DFT results

HSE06 gives C2H14F2Fe2N2O10S2 in P-1 a calculated least direct gap of 4.42 eV.
r2SCAN predicts that YNi2Sn2 in P4/nmm has a states at the Fermi level of 0.50 per eV per atom.
HSE06 predicts that AuRhTeO6 in P-31c has a calculated band gap of 0.99 eV.
r²SCAN+rVV10 predicts that Rb2MgIBr3 in Immm has an electrons per atom (filled shells, Rb 4p) of 6.0, a band centre from the valence band top (filled shells, Rb 4p) of -9.66 eV, an electrons per atom (filled shells, I 5p) of 5.7, a band centre from the valence band top (filled shells, I 5p) of -1.26 eV, an electrons per atom (filled shells, Br 4p) of 5.8 and a band centre from the valence band top (filled shells, Br 4p) of -1.31 eV.
r2SCAN gives Ca4Au3Bi in I4/mmm a permittivity at 633 nm (ε1) of -12 and a permittivity at 633 nm (ε2) of 19.
r2SCAN gives Zn7Al3 in C2/m a reflectance (450 nm) of 81 %, a reflectance (550 nm) of 72 %, a reflectance (633 nm) of 89 % and a reflectance (650 nm) of 92 %.
HSE06 gives MoF5 in C2/c a calculated least direct gap of 1.95 eV.
r²SCAN shifted to the HSE06 gap gives GdAcO3 in Pnma a refractive index at 589 nm (along a) of 2.05, a refractive index at 589 nm (along b) of 2.02 and a refractive index at 589 nm (along c) of 2.06.